Calculated properties

Within r2SCAN+U, CaO₃V (#62) is found to have a shear modulus of elasticity of 43 GPa and a Young's modulus of 111 GPa. BiCr₂GdO₆ (#31) was studied in HSE06, on the structure from r2SCAN, where its ε_∞ (HSE06) equals 5.62. Ba3SnO (P63/mmc) was studied in r²SCAN, where its ΔH_f equals -1.6 eV/atom. Al₂CrV (#225) was studied in r²SCAN, where its α_V/3 at 300 K (r2SCAN, full QHA) equals 12.0 ppm/°C and its degree of cancellation of the positive thermal expansivity contribution by negative-γ phonon modes at T = 300 K (r2SCAN meta-GGA) equals 0.00 %. the ordered Hf₀.₅Ti₀.₅N (202̄1) surface (#194) was studied in r²SCAN, where its E_surf equals 2.2 J/m2. Ba₂O₆TaV (#139) was studied in r2SCAN+U, where its largest site-resolved magnetic moment equals 1.51 Bohr magnetons, its spontaneous magnetization equals 0.00 T and its FM stabilisation energy against the most favourable competing order equals -28 meV per magnetic atom. Within isotropic Eliashberg theory in r2SCAN, Sc4O3N (Pm-3m) is found to have a superconducting T_c within the isotropic approximation to Eliashberg theory of 4.6 K. ThOsSb3 (Pbcm) was studied in r²SCAN, where its magnetic moment equals 0.0 μB per atom.